Calculated properties

Cl8Cs3Mn2Tl (P-3m1); r2SCAN+U+rVV10; V/N: 34.1 Å³/atom